First-principles data

Q: What does r²SCAN give for Ba2Au12Al7 (space group P-6)?
A: The first-neighbor distance r(Au–Al) is 2.57 angstrom and the first-neighbor distance r(Ba–Au) is 3.34 angstrom.

Q: What does r²SCAN give for Mo3Rh2Ir3 (space group Immm)?
A: The first-neighbor distance r(Mo–Rh) is 2.70 angstrom, the first-neighbor distance r(Mo–Ir) is 2.72 angstrom and the nearest-neighbour Ir–Ir distance is 2.73 angstrom.

Task: estimate the r²SCAN result for Fe₈Hf₂TaZr (space group P3m1, No. 156).
Answer: nearest-neighbour Fe–Fe distance 2.46 angstrom, first-neighbor distance r(Zr–Fe) 2.87 angstrom, first-neighbor distance r(Ta–Fe) 2.88 angstrom and first-neighbor distance r(Hf–Fe) 2.90 angstrom

Q: What does r²SCAN give for BaPd(NO₂)₄·H₂O (space group P2₁/c, No. 14)?
A: The first-neighbor distance r(H–O) is 0.96 angstrom, the first-neighbor distance r(N–O) is 1.22 angstrom, the first-neighbor distance r(Pd–N) is 2.03 angstrom and the first-neighbor distance r(Ba–O) is 2.72 angstrom.